Computed values

Q: What does r2SCAN with semicore states give for an O atom (bonded to 4 In at 2.13 to 2.32 Å) in amorphous In-Ga-Zn-O (In:Ga:Zn = 4:1:1) (sample 7, generated by quenching, no defect introduced) (remark: such values missed their lab check; a learned potential made the glass)?
A: The NQCC C_Q for ¹⁷O is 2.27 MHz.

Task: estimate the rev-vdW-DF2 result for N2O adsorbed on Ir(111) precovered with 9.7 O per nm² (1.03 nm² cell) (remark: the search may have missed a lower arrangement of the layer).
Answer: net atoms-in-molecules (AIM) charge of the adsorbate -0.01 e, adsorbate-induced work function change -0.06 eV and harmonic ν$_{max}$ of the adsorbate 2257 cm-1